Calculated properties

gas-phase reaction SiCl3(CH2CH2CH3) + Si(O)(OSiH3)3 → SiCl3(CHCH2CH3) + Si(OH)(OSiH3)3, second reactant: a molecular model of a non-bridging oxygen, which is an Si-O radical; surface modeled: silica; PW6B95-D3(BJ)//ωB97X-D3(BJ) (remark: not checked against measurements); activation enthalpy at 298 K (from separated reactants, doublet path) -35.1 kJ/mol
the gas-phase oxygen transfer OsO4 + CO → OsO3 + CO2; ωB97M-V//ωB97X-D3(BJ) (remark: this method missed its lab check on activation energies; spin-contaminated); activation enthalpy at 298 K (from separated reactants, singlet path) 169.1 kJ/mol
gas-phase reaction Pt(MeCp)Me3 + H2O → PtMe3(OH) + MeCpH; r2SCAN-D4//PBE0-D3(BJ) (remark: not checked against measurements; the saddle lies below the separated products; the barrier from the reactants' complex may be much higher); activation enthalpy at 298 K (one step, from separated reactants) 63.4 kJ/mol
gas-phase reaction HfI4 + SiF(OH)(OSiH3)2 → Hf(OSiF(OSiH3)2)I3 + HI, second reactant: a molecular model of a silanol beside a fluoride; surface modeled: silica; r2SCAN-D4//ωB97X-D3(BJ) (remark: not checked against measurements; another of the model's groups binds in the highest saddle, which may lie too low); activation enthalpy at 298 K (from separated reactants, singlet path) -1.1 kJ/mol
gas-phase reaction TaH(NMe2)4 → Ta(NMe2)3 + HNMe2; PBE0-D3(BJ) (remark: not checked against measurements; the saddle lies below the separated products); activation enthalpy at 298 K (one step) 198.7 kJ/mol; activation entropy at 298 K and 1 bar (one step) 13 J/(mol K)
gas-phase ligand-exchange reaction Al(CH3)3 + Si2H6 → AlH(CH3)2 + CH3SiH2SiH3; ωB97M-V//ωB97X-D3(BJ) (remark: not checked against measurements); activation enthalpy at 298 K (from separated reactants, singlet path) 86.5 kJ/mol
gas-phase reaction SeH(SMe) → Se + MeSH; ωB97M(2)//PBE0-D3(BJ) (remark: not checked against measurements; the saddle lies below the separated products; the products need a change of spin); activation enthalpy at 298 K (one step) 144.1 kJ/mol
gas-phase reaction In(NEt2) → InH + EtN=CHMe; ωB97M-V//PBE0-D3(BJ) (remark: not checked against measurements; the saddle lies below the separated products); activation enthalpy at 298 K (one step) 118.9 kJ/mol; Gibbs energy of activation at 298 K and 1 bar (one step) 115 kJ/mol; Gibbs energy of activation at 500 K and 1 bar (one step) 113 kJ/mol; Gibbs energy of activation at 700 K and 1 bar (one step) 110 kJ/mol
gas-phase protolysis Ir(MeCp)(cod) + CH3OH → Ir(CH3O)(cod) + MeCpH, MeCpH: 1-methylcyclopentadiene, cod: 1,5-cyclooctadiene; ωB97M-V//ωB97X-D3(BJ) (remark: this method missed its lab check on activation energies; the saddle lies below the separated products; part of the path wasn't followed, so the barrier may be higher); activation enthalpy at 298 K (from separated reactants, singlet path) 113.1 kJ/mol
gas-phase reaction Si(CH3)3(N(CH3)2) + Si(OH)(CH3)(OSiH3)2 → Si(CH3)(OSiH3)2(OSi(CH3)3) + HN(CH3)2, second reactant: a molecular model of a silanol beside a methyl; surface modeled: a low-k organosilicate; r2SCAN-D4//ωB97X-D3(BJ) (remark: not checked against measurements; part of the path wasn't followed, so the barrier may be higher); activation enthalpy at 298 K (from separated reactants, singlet path) 23.7 kJ/mol
protolytic elimination of HCl from ZrCl4 + N2H4 to form Zr(NH2NH)Cl3 in the gas phase; CCSD(T)//ωB97X-D3(BJ) (remark: the same calculation in ωB97M-V missed its lab check on activation energies; the saddle lies below the separated products; its basis overbinds saddles with such heavy atoms, so the barrier is probably too low); activation enthalpy at 298 K (from separated reactants, singlet path) 10.5 kJ/mol
gas-phase reaction SbH2(NMe2) → SbH + HNMe2; ωB97M(2)//PBE0-D3(BJ) (remark: not checked against measurements; the products need a change of spin); activation enthalpy at 298 K (one step) 165.4 kJ/mol
gas-phase protolysis Ti(N(CH3)2)4 + CH3OH → Ti(N(CH3)2)3(CH3O) + HN(CH3)2; r2SCAN-D4//ωB97X-D3(BJ) (remark: the same calculation in ωB97M-V missed its lab check on activation energies); activation enthalpy at 298 K (from separated reactants, singlet path) -16.5 kJ/mol
gas-phase reaction Se(iPr)2 → SeH(iPr) + propene; ωB97M(2)//PBE0-D3(BJ) (remark: not checked against measurements); activation enthalpy at 298 K (one step) 255.3 kJ/mol
gas-phase reaction Si3H8 + NH3 → SiH2(SiH3)(NH2) + SiH4; PBE0-D3(BJ) (remark: not checked against measurements; the barrier from the reactants' complex may be much higher); activation enthalpy at 298 K (one step, from separated reactants) 138.8 kJ/mol; activation entropy at 298 K and 1 bar (one step, from separated reactants) -146 J/(mol K)
gas-phase reaction ZnH(OiPr) → Zn + iPrOH; ωB97M(2)//PBE0-D3(BJ) (remark: not checked against measurements); activation enthalpy at 298 K (one step) 271.3 kJ/mol
gas-phase reaction In(OtBu)3 → In(OH)(OtBu)2 + Me2C=CH2; ωB97M-V//PBE0-D3(BJ) (remark: not checked against measurements); activation enthalpy at 298 K (one step) 248.6 kJ/mol; Gibbs energy of activation at 298 K and 1 bar (one step) 240 kJ/mol; Gibbs energy of activation at 500 K and 1 bar (one step) 235 kJ/mol; Gibbs energy of activation at 700 K and 1 bar (one step) 229 kJ/mol
gas-phase reaction Zr(CH3)2Cp2 → Zr(CH2)Cp2 + CH4; ωB97M(2)//PBE0-D3(BJ) (remark: the same calculation in ωB97M-V missed its lab check on main-group barriers); activation enthalpy at 298 K (one step) 159.6 kJ/mol
gas-phase protolysis MnCp2 + N2H4 → Mn(NH2NH)Cp + CpH; PW6B95-D3(BJ)//ωB97X-D3(BJ) (remark: the same calculation in ωB97M-V missed its lab check on activation energies; the saddle lies below the separated products; a ground state's spin is unsure); activation enthalpy at 298 K (from separated reactants, sextet path) 74.1 kJ/mol
gas-phase reaction BiCl3 + HF → BiFCl2 + HCl; ωB97M-V//PBE0-D3(BJ) (remark: not checked against measurements; the barrier from the reactants' complex may be much higher); activation enthalpy at 298 K (one step, from separated reactants) 36.6 kJ/mol; Gibbs energy of activation at 298 K and 1 bar (one step, from separated reactants) 76 kJ/mol; Gibbs energy of activation at 500 K and 1 bar (one step, from separated reactants) 104 kJ/mol; Gibbs energy of activation at 700 K and 1 bar (one step, from separated reactants) 132 kJ/mol
the gas-phase reaction B(NEt2)3 + NH3 → B(NH2)(NEt2)2 + HNEt2; r2SCAN-D4//PBE0-D3(BJ) (remark: not checked against measurements; the barrier from the reactants' complex may be much higher); activation enthalpy at 298 K (one step, from separated reactants) 112.2 kJ/mol
gas-phase abstraction pathway from MoOCl3 + CH3 to MoOCl2 + CH3Cl; PBE0-D3(BJ)//ωB97X-D3(BJ) (remark: the same calculation in ωB97M-V missed its lab check on activation energies); activation enthalpy at 298 K (from separated reactants, triplet path) 14.5 kJ/mol
gas-phase abstraction pathway from WCl6 + CH3 to WCl5 + CH3Cl; CCSD(T)//ωB97X-D3(BJ) (remark: the same calculation in ωB97M-V missed its lab check on activation energies; strong spin-orbit coupling is left out; its basis overbinds saddles with such heavy atoms, so the barrier is probably too low); activation enthalpy at 298 K (from separated reactants, doublet path) 4.9 kJ/mol
gas-phase reaction SiH3OCH(CH2N(CH3)2)(CH3) → Hdmap + SiH2, Hdmap: 1-dimethylamino-2-propanol; r2SCAN-D4//PBE0-D3(BJ) (remark: the same calculation in ωB97M-V missed its lab check on main-group barriers; the saddle lies below the separated products); activation enthalpy at 298 K (one step) 246.8 kJ/mol